| Formula | Space group | Case | Method | Remark | Workfunction [eV] | measured |
|---|---|---|---|---|---|---|
| WRu3Al2 | P4/mmm | (110) surface plane, 8.5 Å thick film | DFT (PBEsol) | - | 4.91 | - |
| Au5Zn2 | C2/c | (001) surface, 3.7 Å film | vdW-DF2 | - | 4.32 | - |
| Sn3BiTe4 | R-3m | (10-10) surface plane, 6.6 Å thick film | SOGGA | - | 4.01 | - |
| V4Au2CN | P-3m1 | (10-10) surface plane, 7.6 Å thick film | r2SCAN meta-GGA | - | 3.58 | - |
| SrCuNiP2 | I-4m2 | (100) surface plane, 6.0 Å thick film | HSEsol | - | 3.64 | - |
| Y3Cu2 | Cmmm | (100) surface plane, 6.6 Å thick film | HSE06 hybrid DFT | - | 3.02 | - |
| MgZrPdCu | F-43m | (110) surface plane, 9.1 Å thick film | optB88-vdW | - | 3.84 | - |
| Mo2N (dimolybdenum nitride) | Pmmn | (100) surface plane, 5.7 Å thick film | DFT (PBEsol) | - | 4.12 | Mo2N (phase not stated): work function 5.33 eV |
| Ni2Sn3 | R-3c | (10-11) surface plane, 10.5 Å thick film | DFT (PBEsol) | - | 4.24 | - |
| Pd4Ni | - | film, in (001) orientation,, t_film ≈ 9 Å, surface ∥ parent {100}_cubic, outermost Pd → Au | r2SCAN meta-GGA | - | 5.21 | - |
| Ti3Mo2Al | P4/mmm | (101) surface, 12.1 Å film | r2SCAN meta-GGA | - | 3.47 | - |
| Pt3TaTeSe7 | - | ultrathin sheet | MS-B86bl | doubtful | 4.46 | - |
| Ba2MgSn6 | P-3m1 | (10-10) surface, 18.0 Å film | r²SCAN+rVV10+SOC | - | 2.91 | - |
| ullmannite nickel antimonide sulfide | - | (001) surface plane, 8.8 Å thick film | r2SCAN meta-GGA | - | 4.71 | - |
| Mg3Y3Ir2Au | - | film, in (10-10) orientation,, roughly 13 angstroms thick, using the ordered phase's crystallographic axes | TASK | - | 2.45 | - |
| MgYPt4Al2 | - | film, in (11-20) orientation,, roughly 9 angstroms thick, using the ordered phase's crystallographic axes | r2SCAN meta-GGA | - | 4.40 | - |
| W2Cr | Cmcm | (001) surface plane, 6.5 Å thick film | DFT (PBEsol) | - | 4.96 | - |
| Ag4SbSe4 | C2/m | (110) surface plane, 11.0 Å thick film | DFT-LDA | - | 5.57 | - |
| MoCo2 | - | film, in (001) orientation,, t_film ≈ 8 Å, surface ∥ parent {0001}_hex, Al replacing the outermost Co | r2SCAN meta-GGA | doubtful | 4.58 | - |
| NiSeS | P213 | (001) surface plane, 8.5 Å thick film | DFT (PBEsol) | - | 4.83 | - |
| TaMn2Co3 | Cmmm | (010) surface plane, 18.5 Å thick film | r2SCAN meta-GGA | - | 4.75 | - |
| ScZr5Rh6 | Cmmm | (010) surface plane, 20.7 Å thick film | r²SCAN+SOC | - | 3.92 | - |
| TaPt2S3Se3 | Cm | ultrathin sheet, 2 layers thick | DFT-LDA | doubtful | 4.85 | - |
| LaZn2In | - | film, in (001) orientation,, film thickness ~8 Å, plane indexed on the ordered lattice, Cd replacing the outermost In atoms | vdW-DF2 | - | 3.41 | - |
| Ti5Se4 | I4/m | (110) surface plane, 13.6 Å thick film | DFT (PBEsol) | - | 3.61 | - |
| In2TeSe | - | neutral point defect V_In (next to 1 In and 3 Te) in a sheet, calculated in a cell of 36 atoms | TM | doubtful | 5.68 | - |
| V7Sn | I4/mmm | (100) surface, 6.4 Å film | DFT (PBEsol) | - | 4.68 | - |
| Ru2NiAl2 | I4mm | (110) surface plane, 4.2 Å thick film | r2SCAN meta-GGA | - | 4.75 | - |
| SiTe (silicon monotelluride) | R-3m | ultrathin sheet, 1-layer | HISS | - | 3.75 | - |
| UCuBi2 | P4/nmm | (100) surface, 6.8 Å film | DFT-LDA | not the ground state | 4.05 | - |
| Zr6AlN | R-3 | (11-20) surface plane, 4.2 Å thick film | DFT (PBEsol) | - | 3.48 | - |
| Ti2Mo6Al | C2/m | (100) surface plane, 12.1 Å thick film | DFT (PBEsol) | - | 3.71 | - |